DFT results

## am-InGaZnO4, Zn atom (bonded to 5 O; 3.70 Å from the defect) at interstitial H (charge +1; as a hydroxyl; nearest metals Zn at 2.2 Å, In at 2.5 Å, In at 2.6 Å, Ga at 2.6 Å and In at 2.7 Å)
HSE06 on r2SCAN geometries results
remark: such values missed their lab check; a learned potential made the glass
quadrupole coupling C_Q of ⁶⁷Zn: -15.9 MHz